DFT results

Q: What does HSE06 give for a pair made of Ti substituting for Si and F in an interstitial position (Ti_Si–F_i) in 4H-SiC (4H polytype, charge 0, spin 1/2, on the quasi-cubic site of Si, about Cs symmetry, nucleus: F with 1 C at 1.43 Å and 1 Ti at 1.87 Å, part of the defect, 1.87 Å from the atom with the most spin) (remark: this charge is never the stable one; rough, as it's sensitive to the k-mesh; in a test radical the isotropic part was over 25% off the all-electron value)?
A: The principal ¹⁹F hyperfine value (smallest in size) is 15.5 MHz, the principal ¹⁹F hyperfine value (middle in size) is 27.6 MHz, the principal ¹⁹F hyperfine value (largest in size) is 46.6 MHz and the core-polarization part of the isotropic ¹⁹F hyperfine coupling is -0.97 MHz.

Task: estimate the DD-PBE0 + transition-state theory with r2SCAN prefactors result for amorphous Ga2O3 containing one interstitial N2 molecule (void-adjacent site average) (remark: a learned potential made the glass; not checked against measurements; a lower hop is often missed; one hop doesn't show how mobile it is).
Answer: log10 of the lowest-barrier hop's rate per second (charge 0, N2 moves to another place, at 100 °C) -27.3, log10 of the lowest-barrier hop's rate per second (charge 0, N2 moves to another place, at 250 °C) -16.0 and log10 of the lowest-barrier hop's rate per second (charge 0, N2 moves to another place, at 400 °C) -9.7

Q: What does HSE06 give for a pair made of Ca substituting for Hf and S substituting for O (Ca_Hf–S_O) in monoclinic HfO2 (charge +1, spin 1/2, on the O site with 3 Hf at a mean 2.08 Å, about C1 symmetry, nucleus: O with 3 Hf at 2.07 to 2.27 Å and 1 Ca at 2.33 Å, 3.27 Å from the atom with the most spin) (remark: this charge is never the stable one)?
A: The isotropic ¹⁷O hyperfine coupling a is -3.38 MHz, the axial ¹⁷O hyperfine coupling b (A∥ = a + 2b) is -2.32 MHz, the quadrupole coupling eQVzz/h of ¹⁷O is 1.75 MHz, the field-gradient asymmetry η is 0.14, the net spin on the atom (in its Voronoi cell) is 0.016 electrons and the net p spin on the atom (in its PAW sphere) is 0.011 electrons.

Q: What does DD-PBE0 on r2SCAN geometries give for interstitial Mo in amorphous ZrO2 (net charge 0, mean of the cells) (remark: not checked against measurements; a learned potential made the glass; an electronic state is unsure)?
A: The barrier to migrate 10 Å from its lowest site is 3.47 eV.

Task: estimate the harmonic transition-state theory on optB88-vdW//rev-vdW-DF2 result for the reaction Al(acac)(CH3)2* → Al(acac)(CH3)* + CH3* on Al/Ru-terminated RuAl(110) (acac: acetylacetonate) (remark: the same calculation in rev-vdW-DF2 missed its lab check on barriers).
Answer: log10 of the forward rate constant in s⁻¹ (200 °C) 12.1, log10 of the forward rate constant in s⁻¹ (300 °C) 12.2, log10 of the forward rate constant in s⁻¹ (400 °C) 12.2, log10 of the backward rate constant in s⁻¹ (300 °C, per site at unit coverages) 11.8 and log10 of the reaction probability per collision from the gas (300 °C) 0.0

Q: What does r2SCAN+rVV10 give for a free-standing (-111) film of 6 cation layers cut from monoclinic (P21/c) HfO2 (bare, doped with 1 Y for Hf and 1 interstitial H per 44 Å² cell, dopants in the outermost cation layer) (remark: not checked against measurements)?
A: The mean change on doping in the bond vectors of cation layer 1 (counted from the face near the dopants) is 0.21 Å, the mean change on doping in the bond vectors of cation layer 2 (counted from the face near the dopants) is 0.05 Å, the mean change on doping in the bond vectors of cation layer 3 (counted from the face near the dopants) is 0.01 Å, the mean change on doping in the bond vectors of cation layer 4 (counted from the face near the dopants) is 0.00 Å, the mean change on doping in the bond vectors of cation layer 5 (counted from the face near the dopants) is 0.00 Å and the mean change on doping in the bond vectors of cation layer 6 (counted from the face near the dopants) is 0.00 Å.

Task: estimate the r2SCAN result for an extra Mg atom in borosilicate glass with four B to 15 Si (Fermi level at mid-gap) (remark: not checked against measurements; the glass is a bond-switching model).
Answer: most stable charge state 2 e

Task: estimate the HSE06 result for Hf on Mo's site beside an adatom of H in free-standing monolayer 2H-MoSe2 (remark: the same atoms are lower as another defect; not checked against measurements).
Answer: formation energy when neutral (from hcp Hf, H2 gas and bcc Mo) -0.04 eV

Task: estimate the HSE06 result for Ga on Zr's site next to Ta on Zr's site in monoclinic ZrO2 in P21/c (charge -1, spin 1/2, about C1 symmetry, nucleus: O with 1 Ta at 2.02 Å and 2 Zr at 2.11 to 2.15 Å, 2.02 Å from the atom with the most spin).
Answer: principal ¹⁷O hyperfine value (smallest in size) -1.84 MHz, principal ¹⁷O hyperfine value (middle in size) 5.35 MHz, principal ¹⁷O hyperfine value (largest in size) 7.16 MHz and core-polarization part of the isotropic ¹⁷O hyperfine coupling 0.23 MHz

Task: estimate the optB88-vdW//rev-vdW-DF2 result for atomic Ni adsorbed on Ni-terminated δ-Ni2Si(100) (axes b < a < c) precovered with 15.3 Si per nm² (periodic surface cell of 1.05 square nanometres) (remark: the same calculation in rev-vdW-DF2 missed its lab check on clean surfaces).
Answer: formation energy (against Ni(s)) -0.33 eV and change in adsorption energy from the clean surface (positive if weaker) -0.35 eV

Q: What does LAK on r2SCAN geometries give for an O atom (bonded to 1 In, 1 Ga and 1 Zn at 1.83 to 2.13 Å) in amorphous 4:1:1 indium-gallium-zinc oxide (melt-quench model no. 6, without defects) (remark: such values missed their lab check; a learned potential made the glass)?
A: The quadrupole coupling C_Q of ¹⁷O is -3.70 MHz.

Task: estimate the RPBE//r2SCAN+rVV10 result for the reaction O-Ti(NMe2)3* + H2O → O-Ti(NMe2)2(OH)* + HNMe2 (co-reactant's ligand exchange; following O-H* + Ti(NMe2)4 → O-Ti(NMe2)3* + HNMe2; the grafted Ti is bonded to one O and one OH of the surface) on hydroxylated hexagonal La2O3(0001) with a surface OH concentration of 10.0 × 10¹⁴ cm⁻² (1.20 nm² simulation cell) (remark: r2SCAN+rVV10 missed its lab check on barriers; the barrier may be largely the molecule's release from another site).
Answer: activation barrier (largest rise from a minimum to a saddle) 0.18 eV, transition-state energy (relative to the separated reactants) 0.05 eV, reverse barrier (largest rise from a minimum to a saddle) 0.09 eV and overall barrier (largest rise from any state to a later one, desorption included) 0.18 eV